Simulation summary

r2SCAN + T-matrix and Boltzmann transport run on ZnO, vanadium incorporated on the zinc sublattice, defects of charge +3 at 1 × 10²⁰ cm⁻³, no scattering by free electrons or holes (remark: this method missed its lab check on dopants that give free carriers; the longest shear waves are probably too slow) finished: mean phonon-defect scattering rate from the mass change alone (0.5 THz) = 0.00060 ns⁻¹, mean phonon-defect scattering rate from the mass change alone (1 THz) = 0.0089 ns⁻¹